DFT results

formula  symmetry  theory  cell volume per atom [Å³/atom]
Y2AsSb  P63/mmc  r2SCAN  27.5
CuPd4O8  R3m  PBEsol  12.2
RbCl2F  P4/mmm  WC  26.5
PtAuAg2  R-3m  EAM (force field)  16.1